sapphire (Al2O3), vanadium substituting for Al, charge 0, spin 1, about C3 symmetry, nucleus: O with 3 Al at 1.84 to 1.97 Å and 1 V at 1.95 Å, 1.95 Å from the atom with the most spin, mean of 3 alike by PBEsol on HSE06 geometries => isotropic ¹⁷O hyperfine constant A_iso 3.87 MHz, anisotropic part b of the ¹⁷O hyperfine interaction (A∥ = a_iso + 2b) -1.54 MHz, electric quadrupole interaction constant eQV_zz/h of O-17 1.85 MHz, atomic spin population (Voronoi partitioning) 0.038 electrons
monoclinic ZrO2 [P21/c], Pd on Zr's site, charge +2, spin 1, about C1 symmetry, nucleus: O with 1 Pd at 2.10 Å and 3 Zr at 2.20 to 2.53 Å, 3.13 Å from the atom with the most spin by DD-PBE0 on HSE06 geometries (remark: a lower, rearranged state exists) => isotropic ¹⁷O hyperfine constant A_iso -5.84 MHz, anisotropic part b of the ¹⁷O hyperfine interaction (A∥ = a_iso + 2b) -4.90 MHz, electric quadrupole interaction constant eQV_zz/h of O-17 -5.48 MHz, atomic spin population (Voronoi partitioning) 0.058 electrons
monoclinic HfO2, Si-Y pair (Si_Hf–Y_Hf), charge 0, spin 1/2, about C1 symmetry, nucleus: O with 1 Si at 1.74 Å, 1 Hf at 2.24 Å and 1 Y at 2.77 Å, 2.13 Å from the atom with the most spin by r2SCAN on HSE06 geometries (remark: a lower, rearranged state exists; in a test radical the isotropic part was over 25% off the all-electron value) => isotropic ¹⁷O hyperfine constant A_iso -87.5 MHz, anisotropic part b of the ¹⁷O hyperfine interaction (A∥ = a_iso + 2b) -72.7 MHz
ordered Hf0.5Zr0.5O2 [Pc, no. 7], N-N pair (N_O–N_O), polar orthorhombic phase, Hf and Zr in alternate (001) planes, charge +3, spin 1/2, on the O site with 2 Hf and 1 Zr at a mean 2.11 Å and the O site with 2 Hf and 2 Zr at a mean 2.19 Å, about C1 symmetry, nucleus: O with 2 Zr at 1.97 to 2.15 Å and 1 Hf at 2.09 Å, 3.07 Å from the atom with the most spin by hybrid DFT (HSE06) => isotropic ¹⁷O hyperfine constant A_iso -2.02 MHz, anisotropic part b of the ¹⁷O hyperfine interaction (A∥ = a_iso + 2b) -3.92 MHz, atomic spin population (Voronoi partitioning) 0.025 electrons, p-orbital spin population in the atom's PAW sphere 0.019 electrons